DFT results

MgZn7Se8 [F-43m] was studied in r2SCAN meta-GGA, where its net magnetization equals 0.0 μB per atom.

Within r2SCAN meta-GGA, Cd<sub>6</sub>SnO<sub>8</sub> [#225] is found to have a net magnetization of 0.0 μB per atom.

Within r2SCAN+rVV10, CsCuSe4 [P212121] is found to have a net magnetization of 0.0 μB per atom.

CaZn<sub>2</sub>As<sub>2</sub> [#164] was studied in HSE06 hybrid DFT, where its net magnetization equals 0.0 μB per atom.

ordered CuIn<sub>0.5</sub>Al<sub>0.5</sub>Te<sub>2</sub> [#82] was studied in HSE06+D3, where its net magnetization equals 0.0 μB per atom.

CaTaO<sub>2</sub>N [#26] was studied in r2SCAN meta-GGA, where its net magnetization equals 0.0 μB per atom.

Within HSE06 hybrid DFT, PuNbO<sub>4</sub> [#15] is found to have a net magnetization of 0.0 μB per atom.

Gd8Ga7AlO24 [P-1] was studied in r2SCAN meta-GGA (remark: the magnetic order is undecided), where its net magnetization equals 0.0 μB per atom.

Within r2SCAN+rVV10, SiPN<sub>3</sub> [#4] is found to have a net magnetization of 0.0 μB per atom.

Within r2SCAN meta-GGA, La<sub>2</sub>Pd<sub>4</sub>GaGe<sub>3</sub> [#115] is found to have a net magnetization of 0.0 μB per atom.

Nb7RhGa24 [P4/mmm] was studied in r2SCAN meta-GGA, where its net magnetization equals 0.0 μB per atom.

Rb<sub>2</sub>Sn<sub>2</sub>Te<sub>3</sub> [#14] was studied in r2SCANh, where its net magnetization equals 0.0 μB per atom.